According to ωB97M-V/C-PCM//B3LYP-D4, neutral aqueous hydrolysis of Si(NH$_2$)$_3$–N(CH$_3$)SiH$_3$ (a cluster mimicking SiCN) at the Si–N bond (+3 explicit H2O, pure H2O, associative) (remark: this method missed its lab check; in ωB97M-V/SMD it lies below a neighboring minimum, so is no barrier from that side) has a relative Gibbs energy of TS4 (hydrogen transfer, 25 °C, separated reactants taken as zero) of 42.0 kJ mol⁻¹.

At the LAK on r2SCAN geometries level, anatase TiO$_2$ (I41/amd) doped with Ce on 1.56% of the Ti sites (4.6×10²⁰ cm⁻³) (periodic charge-neutral doping, pristine r2SCAN lattice constants, SOC not included) (remark: not checked against measurements) shows a mean energy of the Ce f level in the conduction band (above the valence band edge) of 3.22 eV, a bottom of the Ce f level in the conduction band (above the valence band edge) of 2.90 eV, a top of the Ce f level in the conduction band (above the valence band edge) of 3.43 eV, a filling of the Ce f level in the conduction band of 0.0 % and a share on Ce of the Ce f level in the conduction band of 72 %.

At the optB88-vdW//rev-vdW-DF2 level, the CH$_3$CH$_2$OH adsorbate on Rh(111) precovered with ethylcyclopentadienyl at an areal density of 1.9 nm⁻² (slab area 1.57 × 10⁻¹⁴ cm² per cell) (remark: the same calculation in rev-vdW-DF2 missed its lab check on clean surfaces; the clean surface's cell may differ in width; it binds differently on the clean surface) shows an E$_{ads}$ − E$_{ads}$(clean surface), positive if weaker of 0.14 eV.

At the HSE06 on r2SCAN geometries level, a Ga atom (bonded to 4 O at 1.83 to 1.88 Å) in amorphous Ga-Zn-O with Ga:Zn = 2:1 (sample 5, generated by quenching, no defect introduced) (remark: such values missed their lab check; a learned potential made the glass) shows a ⁷¹Ga C_Q of 10.0 MHz.

According to PBEsol, tetragonal (P42/nmc) HfO$_2$ co-doped with La on 12.5% and Si on 6.25% of the cation sites, with compensating vacancies on 3.12% of the O sites (0 GPa, Hf$_{26}$La$_4$Si$_2$O$_{62}$ quasirandom supercell, single configuration) (remark: not checked against measurements; the tetragonal cell is distorted, and is tetragonal only on average) has a direction-averaged optical permittivity of 4.93.

At the PBEsol level, cation–anion codoped Pca2₁ Hf$_{0.5}$Zr$_{0.5}$O$_2$ (La on 6.25% of cation sites, H on 3.12% of anion sites) (unstressed, one Hf$_{15}$Zr$_{15}$La$_2$O$_{62}$H$_2$ SQS, uniform polarization inversion, SA-type oxygen displacement across the cation planes, Pbcm structure on the path) (remark: not checked against measurements) shows a switching barrier E$_b$ of 141.7 meV per formula unit, an energy difference between the reversed and initial states at fixed dopant positions of 0.9 meV per formula unit and a ferroelectric polarization P$_s$ along c, half of the total reversal 2P_s of 65.8 μC/cm2.

According to r2SCAN+rVV10, the reaction Si-O + H2 → Si-H + H-O of one molecule with one Si-O bond in amorphous ZrSiO4 (at one 1.67 Å bond picked for a low product, with the attacked Si bonded to 4 O, and the leaving O to 1 Si and 2 Zr at angles of 98° and 105° to the bond) (remark: barely checked against measurements; a learned potential made the glass; probably about 0.2 eV too low, to judge by coupled cluster on molecules; the search is unsure in glasses with a metal) has an energy of the transition state with respect to the separated reactants (free molecule and glass) of 1.72 eV and an activation energy relative to the molecule's lowest-energy state next to the bond of 1.81 eV.

According to rev-vdW-DF2, Ru(acac)3* -> Ru(CH$_3$C(O)CHC(CH$_2$)O)(acac)2* + H* on Ru(10$\bar{1}$5), Al precoverage 5.9 per nm² (1.69 nm² cell, acac: acetylacetonate) (remark: this method missed its lab check on clean surfaces' barriers; it binds differently on the clean surface) has a transition-state energy relative to that on the clean surface, both referenced to the gas phase of 2.35 eV.